HSE06 run on (010)-oriented Sc4GaN5 surface (Immm, no. 71), 8.9 Å thick finished: valence band maximum below the vacuum level = 4.35 eV
r²SCAN run on Pd3CuGa2 (P4/mmm), (110) surface, 6.6 Å film finished: E_vac − E_F = 4.82 eV
HSE06+D3(BJ) run on ScHf3Te8 (C2/m), neutral N interstitial, 24-atom cell finished: near-Fermi-level density of states (DOS, window half-width ≈ 0.4 eV) = 0.303 states/eV per atom
SevenNet-0 (machine-learned potential) run on Fe2CoPt3 (P2/m, no. 10) finished: lowest optical phonon frequency at Γ (imaginary shown as negative) = 15.73 1/cm
rev-vdW-DF2 run on TaV3Te8 (R-3m, no. 166) finished: volume = 26.1 Å³/atom
r²SCAN run on La4AgZn3 (P4/mmm, no. 123) finished: unit-cell parameter a = 3.786 Å, c lattice constant = 14.95 Å
r2SCAN-L run on Nb3IrPt2 (P4/mmm, no. 123) finished: near-Fermi-level density of states (DOS, window half-width ≈ 0.2 eV) = 0.679 states/eV per atom
AM05 run on Si7C (Pm, no. 6), point defect Mg_{Si} (site 2 of 7), site fraction 1/28 (remark: doubtful: it includes the strain energy of another functional's geometry) finished: substitution energy E_sub = 0.90 eV
r2SCAN+D3(BJ) run on Hf2Zr2TaS10 (P-3m1, no. 164), point defect V_{Zr}^×, 45-atom cell, chemical potentials of the pure elements finished: defect formation energy = 10.32 eV
HSE06+D3(BJ) run on HfTi4Se8Te2 (P-3m1, no. 164), point defect Al_{Ti} (site 1 of 2), site fraction 1/12 finished: near-Fermi-level density of states (DOS, window half-width ≈ 0.4 eV) = 0.196 states/eV per atom
HSE06 run on (10-10)-oriented FrICl2 surface (R-3m, no. 166), 10.9 Å thick finished: valence band maximum below the vacuum level = 6.60 eV
HISS run on (010)-oriented Cs2SrSn2Se4 surface (C2/m, no. 12), 6.3 Å thick (remark: doubtful: the cells may differ in a second way, such as a distortion that only some of them made, so their differences needn't come from the stated change) finished: EA = 2.42 eV
SOGGA run on NaLi2Rh3S6 (R-3, no. 148) finished: conduction-band effective mass = 0.38 mₑ
PBEsol run on Hf3P (I-4, no. 82), point defect Ti_{Hf} (14-fold site), 4.17% Ti-doped finished: near-Fermi-level density of states (DOS, window half-width ≈ 0.4 eV) = 0.719 states/eV per atom
HSE06 run on MgCd2S2Te (P3m1), (11-20) surface, 8.5 Å film finished: EA = 3.61 eV
LDA run on CdMg5O6 (Cm, no. 8) (remark: doubtful) finished: hole eff. mass (directional harmonic avg.) = 2.385 mₑ
PBEsol run on Ti5In3 (P63/mcm, no. 193), point defect N_{i}^×, supercell of 32 atoms finished: near-Fermi-level density of states (DOS, window half-width ≈ 0.4 eV) = 1.127 states/eV per atom
r²SCAN run on U2Rh2In (P4/mbm, no. 127) finished: near-Fermi-level density of states (DOS, window half-width ≈ 0.4 eV) = 1.252 states/eV per atom, spin polarization near E_F = 50.63 %, maximum local spin moment = 1.968 Bohr magnetons
r²SCAN run on MgLaZnIn2 (I-4m2), neutral Zn vacancy, 25-atom cell finished: mean outward relaxation of the nearest neighbours around the defect = -0.152 Å, largest displacement of a host atom = 0.176 Å
r²SCAN run on Y3Cu (P4/mmm), (110) surface, 4.9 Å film finished: average nearest-neighbor distance ⟨d_NN⟩ = 2.862 Å, z_max − z_min of the slab's atomic positions = 2.432 Å, shortest nearest-neighbor distance = 2.738 Å
r²SCAN run on La2Pd4AgSb3 (C222, no. 21), point defect Sn_{Sb} (5-fold site), site fraction 1/9 finished: near-Fermi-level density of states (DOS, window half-width ≈ 0.4 eV) = 0.411 states/eV per atom
HSE06 run on SrLaY2Co (P4/mmm), neutral Y-on-Sr antisite, 30-atom cell, from the pure elements (remark: doubtful: it includes the strain energy of another functional's geometry) finished: defect formation energy = 0.00 eV
PBEsol run on CaNi2O5 (Cmcm, no. 63), point defect Cu_{Ni}, 25% Cu-doped (remark: not the ground state; doubtful) finished: total magnetic moment per cell = 4.326 Bohr magnetons
HSE06@PBE run on Sb4Se3Te3 (Cm), sheet, 1 layer finished: calculated bandgap energy = 0.96 eV; vs experimental value: bulk Sb2Se1.5Te1.5 (alloy): optical gap 0.09 eV (optical properties)